Calculated properties

compound & symmetry & method & shear modulus (VRH average) [GPa] & E_Hill [GPa] & C11 [GPa] & C12 [GPa] & C13 [GPa] & C33 [GPa] \\
\hline
ordered Mg0.125Cd0.25Zn0.625O & P3m1 & PET-OMat-S+D3(BJ) (machine-learned potential) & 34.23 & 93.71 & 161.0 & 94.72 & 90.80 & 202.2 \\